Computed values

We ran BLYP on BiLaLi2Se4 [P2/m] and found that its theoretical maximum bandgap in the neighbourhood of the Fermi energy is 1.465 eV and its theoretical highest occupied to lowest unoccupied eigenvalue gap is 1.465 eV.

We ran LDA on AlOZr6 [R-3] and found that its DOS within ~0.4 eV of E_F is 0.951 states/eV per atom.

We ran vdW-DF-cx on a neutral Ti-on-La antisite in NaLaTi2O6 [R3] (40-atom cell) and found that its total magnetization of the cell is 1 Bohr magnetons and its maximum site-projected spin moment is 0.552 Bohr magnetons.

We ran HSE06 on a Ga dopant on a Sn site in CaMn2O6Sn [R3] (1 in 4) (remark: doubtful: it includes the strain energy of another functional's geometry) and found that its substitution energy E_sub is 0.75 eV.

We ran LDA on a CoGe3Ti4(101) slab [I4/mcm] (11.0 Å film) and found that its theoretical E_gap is 0.00 eV.

We ran r²SCAN+SOC on a Sc6SiSn2(10-10) slab [P-62m] (19.9 Å film) and found that its vacuum work function is 3.65 eV.

When a neutral Ru-on-Ir antisite defect in CoIrRu [I4mm] (27-atom cell) is calculated with r2SCAN, the DOS within ~0.4 eV of E_F is 1.045 states/eV per atom and the spin polarization near E_F is -14.06 %.

When As8CrReRh6 [Cm] is calculated with PET-OMat-S (machine-learned potential), the V/N is 15.9 Å³/atom.

We ran r2SCAN on a W dopant on a vanadium site in A15 GeV3 [Pm-3n] (1 in 24) and found that its a is 4.746 Å, its average distance from the impurity site to the 14 nearest atoms is 2.770 Å and its per-atom volume change ΔV/V_0 is 0.639 %.

When an Al5CoIr4(110) slab [P4/mmm] (8.4 Å film) is calculated with r2SCAN, the magnetic moment is 0.06 μ_B/atom.

We ran PBEsol on Cd3SSe6Zn4 [Cm] and found that its theoretical maximum bandgap in the neighbourhood of the Fermi energy is 0.810 eV and its theoretical highest occupied to lowest unoccupied eigenvalue gap is 0.810 eV.

We ran r2SCAN on an O3VZn(100) slab [Pnma] (5.1 Å film) and found that its average nearest-neighbor distance is 1.803 Å, its film thickness t from the outermost nuclear positions is 4.574 Å and its shortest interatomic contact is 1.695 Å.